Calculated properties

Formula & Symmetry & Theory & Result \\
\hline
cubic Pb4SeS3 & Pm-3m & r²SCAN+rVV10 & Wulff-averaged surface energy 0.40 J/m²; area fraction of the dominant facet family in the Wulff shape 55 %; ECS flatness 1; elongation of the Wulff shape 1; sphericity of the Wulff shape 0.91; 5 nm particle formation energy -0.573 eV atom⁻¹ \\
trigonal RbLa3Hf4Ta2Te2O24 & P-3 & DFT (r2SCAN) & Wulff-averaged surface energy 0.63 J/m²; area fraction of the dominant facet family in the Wulff shape 66 %; ECS flatness 3.58; elongation of the Wulff shape 1; 5 nm particle formation energy -2.911 eV atom⁻¹ \\